Computed values

compound & space group & theory & E_form [eV atom⁻¹] \\
\hline
tetragonal Pd2HgAl & P4/mmm & r2SCAN & -0.61 \\
NaTaN2 & P-62m & r2SCAN & -1.01 \\